First-principles data

## AgCuZnSiSe4 in I-4
r2SCAN+rVV10 results
computed band gap: 0.72 eV

## SnTeS4 in P2/m, +1.5% shear strain between [100] and [010]
N12 results
remark: doubtful
hole mass (harmonic mean over directions): 0.756 m_e

## Cu₅Co₆Nb in Cmmm, #65
HSE06 results
remark: doubtful: it relaxed to a cell whose proportions differ from the given one's by over 8%
formation energy: 0.00 eV/atom

## MnGaCu₂Se₄ in I4̄2m, #121
PBEsol results
volume: 21.5 Å³/atom

## HfSn2S2Te2Se2 in C2/m
LDA results
computed band gap: 0.00 eV

## Al₄CuRu in C2/m, #12
HSE06 results
formation energy: -0.45 eV/atom

## Nb, -3% axial strain in the [001] direction
HSE06 results
density of states within about 0.2 eV of the Fermi level: 1.274 states/eV per atom
mean Fermi velocity: 6.487 10⁵ m/s

## Mn₂SiGe in P2₁, #4, +1.6% isotropic strain within the (001) plane
PBEsol results
volume: 12.1 Å³/atom

## BiAuTe in C2/c, #15
HISS results
computed band gap: 0.68 eV

## InCoSc₂ in P4/mmm, #123
LDA results
remark: doubtful
bulk modulus: 99 GPa

## CdCu₂SiTe₄ in Fmm2, #42
B3PW91 results
onset of strong absorption (10 per μm): 2.336 eV
reflectance at 589 nm: 31.25 %
refractive index at 589 nm: 3.507
extinction coefficient at 589 nm: 0.304
refractive index at 193 nm: 2.165
extinction coefficient at 193 nm: 1.872

## In₂LiS₃I in Cm, #8, with the lattice vectors of LiIn₂Se₃I
PBEsol results
computed smallest direct gap: 1.241 eV

## Nb₂GeSe₂ in R3̄m, #166
LDA results
density of states within about 0.2 eV of the Fermi level: 0.552 states/eV per atom

## TiAsSe₄ in P2/m, #10
r2SCAN+D3(BJ) results
formation energy: -0.64 eV/atom

## In4BSb2As3 in R3m
PBEsol results
volume: 27.8 Å³/atom

## FeZr₃Se₆ in R3̄, #148
r2SCAN results
density of states within about 0.2 eV of the Fermi level: 0.543 states/eV per atom
spin polarisation near the Fermi level: -38.93 %
largest spin moment on one atom: 3.262 μB

## rock-salt TaC, -0.8% isotropic strain within the (001) plane
PBEsol results
density of states within about 0.2 eV of the Fermi level: 0.301 states/eV per atom
mean Fermi velocity: 9.871 10⁵ m/s
energy relative to the unstrained cell: 4.109 meV/atom
mean in-plane stress, positive in tension: -7.576 GPa

## In₂Mg₂S₃Te₂ in P3̄m1, #164
BEEF-vdW results
mean electron effective mass: 0.35 m_e

## FeMnGe in Pmmn, #59, +0.8% isotropic strain within the (001) plane
PBEsol results
volume: 12.7 Å³/atom

## As₄SiS₈ in F4̄3m, #216, pressurized to 4.5 GPa
TASK results
onset of strong absorption (10 per μm): 2.441 eV
reflectance at 589 nm: 34.62 %
refractive index at 589 nm: 3.859
extinction coefficient at 589 nm: 0.001
refractive index at 193 nm: 1.524
extinction coefficient at 193 nm: 2.280

## Cs4AuH3 in Pmm2
HSE06 results
density: 3.946 g/cm³
mean distance to the nearest neighbour: 3.254 Å

## Mo₄Hf₃N₇ in C2/m, #12
r2SCAN results
mean distance from the Mo site to its 6 nearest neighbours: 2.258 Å

## SrZnF4 in I41/a, +0.5% biaxial strain in the (100) plane
HSE06 results
onset of strong absorption (10 per μm): 8.432 eV
reflectance at 589 nm: 3.174 %
refractive index at 589 nm: 1.434
extinction coefficient at 589 nm: 0.000
refractive index at 193 nm: 1.520
extinction coefficient at 193 nm: 0.000
experiment: unstrained SrZnF4 (I41/a): refractive index 1.455 (at 589 nm, mean index of uniaxial crystal)

## SrAg2SnS4 in I222, -2.4% uniaxial strain along [010]
TPSS results
computed band gap: 0.32 eV